r²SCAN+rVV10 run on clean Si(001)-2×1, with one Ge atom in the nearest like top site that isn't bonded to the site, reaction SiH3CH3(g) → SiH2CH3* + H* (dissociative adsorption) at the two atoms of one dimer (bare Si and bare Si), 2.36 nm² cell finished: TS distance between the two Si atoms that become bonded = 2.79 Å, d(H–Si) at the TS (bond formed) = 1.59 Å, TS bond length of the Si–H bond that is cleaved = 1.75 Å, lower bound on the imaginary frequency of the transition state = 146 cm^-1
r²SCAN+rVV10 run on otherwise H-covered Si(001)-(2×1) with SB steps (rebonded), reaction SiHCl3(g) → SiHCl2* + Cl* (dissociative adsorption) at the two atoms of the upper terrace's last dimer (bare Si and bare Si), periodic surface cell, 4.73 nm² (remark: a bare dimer is flat rather than buckled in some state) finished: TS distance between the two Si atoms that become bonded = 3.11 Å, d(Cl–Si) at the TS (bond formed) = 2.46 Å, TS bond length of the Si–Cl bond that is cleaved = 2.15 Å, lower bound on the imaginary frequency of the transition state = 111 cm^-1
r²SCAN+rVV10 run on otherwise H-terminated Si0.75Ge0.25(001)-(2×1), coherently strained to Si (−1.0% strain), reaction Si2H6(g) → SiH3* + SiH3* (dissociative adsorption; SiH3 goes to the Si atom and SiH3 to the Ge atom) at the two atoms of one dimer (bare Si and bare Ge), periodic surface cell, 2.36 nm² (remark: one random arrangement of the alloy) finished: TS distance between the two Si atoms that become bonded = 2.80 Å, d(Si–Ge) at the TS (bond formed) = 2.58 Å, R(Si-Si) in the transition-state geometry, bond broken = 2.48 Å, lower bound on the imaginary frequency of the transition state = 221 cm^-1
r²SCAN+rVV10 run on clean Si(001)-2x1, reaction SiH4(g) → SiH3* + H* (dissociative adsorption; SiH3 goes to the Si atom and H to the Ga atom) at the two atoms of one dimer (bare Si and bare Ga), periodic surface cell, 2.36 nm² finished: TS distance between the two Si atoms that become bonded = 2.70 Å, d(H–Ga) at the TS (bond formed) = 1.65 Å, TS bond length of the Si–H bond that is cleaved = 1.77 Å, lower bound on the imaginary frequency of the transition state = 259 cm^-1